Computed values

We ran DFT-HSE06 on a neutral vacancy on the Ti sublattice (site 3 of 3) in Ti4Mo3Al9 in P4/mmm (32-atom cell) and found that its electronic density of states near the Fermi level (within about 0.4 eV) is 0.419 states/eV per atom. We ran DFT-r2SCAN on Sc3As2Te in I4/mmm and found that its electronic density of states near the Fermi level (within about 0.4 eV) is 0.354 states/eV per atom. We ran HLE17 on a neutral Ga-on-V antisite (site 2 of 2) in V3GaN in Cmcm (30-atom cell) and found that its electronic density of states near the Fermi level (within about 0.4 eV) is 0.794 states/eV per atom. When Ga-site Zn (5-fold site) in La2Cu4Ga3Sn in C222 (1 in 9) is calculated with HISS, the electronic density of states near the Fermi level (within about 0.4 eV) is 0.415 states/eV per atom. We ran DFT-PBEsol on Y substituting for Ca (7-fold site) in CaGe2 in P-3m1 (1 in 12) and found that its electronic density of states near the Fermi level (within about 0.4 eV) is 0.280 states/eV per atom. When Ti-site Zr (site 3 of 4) in Ti5Nb3CN7 in Cm (1 in 10) is calculated with DFT-PBEsol, the electronic density of states near the Fermi level (within about 0.4 eV) is 0.394 states/eV per atom. When a neutral Zr vacancy in YZrSb in I4/mmm (30-atom cell) is calculated with DFT-r2SCAN, the electronic density of states near the Fermi level (within about 0.4 eV) is 0.908 states/eV per atom. We ran DFT (LDA) on Cr substituting for Ti in C15 TiCo2 in Fd-3m (1 in 8) and found that its electronic density of states near the Fermi level (within about 0.4 eV) is 1.550 states/eV per atom, its spin polarisation of the electronic states near the Fermi level is -4.00 %, its total spin moment m_s of the cell is 5.345 μB and its maximum local spin moment is 2.505 μB.